Simulation summary

r2SCAN gives KLaFe(CN)6 (P-31c) a phonon cutoff frequency of 2163 cm-1, a centroid of the phonon DOS of 546 cm-1, an equivalent Debye temperature for the first phonon frequency moment of 1048 K, a largest phonon band gap of 1414 cm-1, a ZPE of 101.6 meV/atom and a specific heat at constant volume at 298 K of 0.668 kJ/(kg K).
r2SCAN gives hexagonal LaTeF (P63/mmc, #194) a phonon cutoff frequency of 305 cm-1, a frequency of the uppermost LO branch as q → 0 of 305 cm-1, a centroid of the phonon DOS of 149 cm-1, an equivalent Debye temperature for the first phonon frequency moment of 285 K, a largest phonon band gap of 35 cm-1 and a ZPE of 27.6 meV/atom.
r2SCAN+U+rVV10 predicts that monoclinic cobalt manganese oxide CoMn5O12 (C2/m, #12) has a phonon cutoff frequency of 696 cm-1, a frequency of the uppermost LO branch as q → 0 of 696 cm-1, a centroid of the phonon DOS of 448 cm-1, an equivalent Debye temperature for the first phonon frequency moment of 859 K, a largest phonon band gap of 11 cm-1 and a ZPE of 83.3 meV/atom.
r2SCAN predicts that cubic magnesium manganese selenide Mg6MnSe8 (Fm-3m, #225) (remark: may be too low, without LO-TO splitting) has a phonon cutoff frequency of 337 cm-1.
r2SCAN gives tetragonal CaZnGe2N4 (I-4, #82) a phonon cutoff frequency of 803 cm-1, a frequency of the uppermost LO branch as q → 0 of 803 cm-1, a centroid of the phonon DOS of 394 cm-1, an equivalent Debye temperature for the first phonon frequency moment of 755 K, a largest phonon band gap of 38 cm-1 and a ZPE of 73.2 meV/atom.
r2SCAN gives kesterite silver zinc tin sulfide a phonon cutoff frequency of 363 cm-1, a frequency of the uppermost LO branch as q → 0 of 362 cm-1, a centroid of the phonon DOS of 178 cm-1, an equivalent Debye temperature for the first phonon frequency moment of 341 K, a largest phonon band gap of 37 cm-1 and a ZPE of 33.0 meV/atom.
r2SCAN+rVV10 predicts that trigonal ordered Mg0.5Cd0.5Te (P3m1, #156) has a phonon cutoff frequency of 277 cm-1, a frequency of the uppermost LO branch as q → 0 of 277 cm-1, a centroid of the phonon DOS of 130 cm-1, an equivalent Debye temperature for the first phonon frequency moment of 249 K, a largest phonon band gap of 77 cm-1 and a ZPE of 24.2 meV/atom.
r2SCAN gives Ba2SrY2Cu2PtO10 (C2/m) a phonon cutoff frequency of 663 cm-1, a frequency of the uppermost LO branch as q → 0 of 656 cm-1, a centroid of the phonon DOS of 293 cm-1, an equivalent Debye temperature for the first phonon frequency moment of 563 K, a largest phonon band gap of 0 cm-1 and a ZPE of 54.6 meV/atom.
r2SCAN gives monoclinic Cs3AlGe2O7 (C2/c, #15) a phonon cutoff frequency of 911 cm-1, a frequency of the uppermost LO branch as q → 0 of 911 cm-1, a centroid of the phonon DOS of 332 cm-1, an equivalent Debye temperature for the first phonon frequency moment of 637 K, a largest phonon band gap of 113 cm-1 and a ZPE of 61.8 meV/atom.
r2SCAN gives CsCl-type ScRu a phonon cutoff frequency of 304 cm-1, a centroid of the phonon DOS of 175 cm-1, an equivalent Debye temperature for the first phonon frequency moment of 335 K, a largest phonon band gap of 0 cm-1, a ZPE of 32.5 meV/atom and a specific heat at constant volume at 298 K of 0.320 kJ/(kg K).
r2SCAN predicts that tetragonal sodium neptunium oxide Na4NpO5 (I4/m, #87) has a phonon cutoff frequency of 681 cm-1, a centroid of the phonon DOS of 292 cm-1, an equivalent Debye temperature for the first phonon frequency moment of 561 K, a largest phonon band gap of 0 cm-1, a ZPE of 54.4 meV/atom and a specific heat at constant volume at 298 K of 0.507 kJ/(kg K).
r2SCAN gives CaGeS2 (Pmc21) a phonon cutoff frequency of 370 cm-1, a frequency of the uppermost LO branch as q → 0 of 370 cm-1, a centroid of the phonon DOS of 184 cm-1, an equivalent Debye temperature for the first phonon frequency moment of 354 K, a largest phonon band gap of 21 cm-1 and a ZPE of 34.3 meV/atom.